DFT results

compound	space group	system	theory	remark	result
KNa2BN2	I4/mmm	-	r2SCAN+rVV10	-	mean atomic volume 15 Å³ per atom
NbTe₃	Cmcm	(010) surface	r2SCAN+rVV10	-	surface energy per unit area 0.2 J/m2
Bi₂CoZr₄	I4/mcm	compare: mixture	BEEF-vdW against the same mixture relaxed again	-	BEEF-vdW decomposition energy ΔE_d (compound minus competing-phase mixture) -23 meV atom⁻¹
As₄In₂SnZn	I-42m	point defect As_Sn	a hydrogen-like model (on r2SCAN+rVV10's band mass)	a hydrogen-like estimate	DD-RSH-CAM donor ionization energy 0.00 eV; distance of the deepest charge transition level from the closer band edge, calculated with DD-RSH-CAM 0.00 eV